Calculated properties

- PbSe4 (P1): r2SCAN+rVV10 net spin moment 0.00 μB per atom
- ThPo2Te3 (Cmcm): r2SCAN+D4 net spin moment 0.00 μB per atom
- ReRuB2 (P-6m2): r²SCAN net spin moment 0.00 μB per atom
- tin monosulfide (Ama2): HSE06+D3 net spin moment 0.00 μB per atom
- MgCu3 (Pm-3m): r²SCAN net spin moment 0.00 μB per atom
- Sc5Se4S2 (C2/m): r²SCAN net spin moment 0.00 μB per atom
- NbGeAs3 (R3m): HSE net spin moment 0.00 μB per atom
- 1T-tantalum disulfide: rev-vdW-DF2 net spin moment 0.00 μB per atom
- Tb2BeAl2B7 (Amm2): r²SCAN (remark: 4f moments left out) net spin moment 0.00 μB per atom
- ordered Mg0.5Cd0.5SnP2 (I-4): r²SCAN net spin moment 0.00 μB per atom
- ScBeSi (I4_1md): r²SCAN net spin moment 0.00 μB per atom
- LiMg2TaN3F (Amm2): r²SCAN net spin moment 0.00 μB per atom